Calculated properties

When (1O + 1Si + 1H)/Si(001) in geometry 525789 is calculated with r2SCAN, the energy from the start is -2.17 eV.
We ran PBEsol on HfO2: monoclinic HfO2 with 2 F and 1 N added, and 2 O removed, in charge state −1, structure da84a0 and found that its energy from the start is -0.21 eV.
When GaN: GaN with 1 O and 3 H added, and 1 Ga and 1 N removed, in charge state +1, structure b4812b is calculated with PBEsol, the energy from the start is -2.31 eV.
When SiC: 4H-SiC with 2 Cl and 1 H added, in charge state +2, structure 5b0e5e is calculated with PBEsol, the energy from the start is -0.81 eV.
When ZrO2: monoclinic ZrO2 with 2 Cl and 1 F added, and 2 O removed, in charge state +1, structure b1a98b is calculated with PBEsol, the energy from the start is -1.85 eV.
We ran PBEsol on MoS2: monolayer MoS2 with 1 Mo, 1 N and 2 O added, and 2 S removed, structure 824c5c and found that its energy from the start is 1.70 eV.
We ran PBEsol on AlN: AlN with 1 C, 2 Sc and 1 H added, and 2 Al and 1 N removed, in charge state +1, structure 9b79d7 and found that its energy from the start is -0.02 eV.
We ran PBEsol on Ge: the Ge(001) surface with 3 O and 2 H added, structure 20a9ef and found that its energy from the start is -0.34 eV.
We ran PBEsol on SiO2: α-quartz with 1 B, 2 O and 1 H added, structure eedd89 and found that its energy from the start is -13.10 eV.
When In2O3: In2O3 with 1 N and 2 H added, in charge state −1, structure 7d0199 is calculated with PBEsol, the energy from the start is -3.75 eV.
We ran PBEsol on InP: the InP(110) surface with 1 Cl, 1 S and 2 H added, structure 4789b2 and found that its energy from the start is -0.26 eV.
When Al2O3: α-Al2O3 with 1 C and 1 H added, and 1 Al and 2 O removed, in charge state +2, structure 59e8b5 is calculated with r2SCAN, the energy from the start is -0.54 eV.
We ran PBEsol on MoSe2: monolayer MoSe2 with 1 Mo, 1 Ti and 1 H added, structure 3d98b1 and found that its energy from the start is 3.72 eV.